Nb2O5 (Pmmn) / HSE06@PBE / calculated energy gap: 4.22 eV; vs experiment: Nb2O5 (amorphous): band gap 3.4 eV
rock-salt rubidium chloride (Fm-3m, No. 225), under 1 GPa / PBE0 / calculated energy gap: 7.17 eV; vs experiment: RbCl (Fm-3m) at ambient pressure: band gap 8.3 eV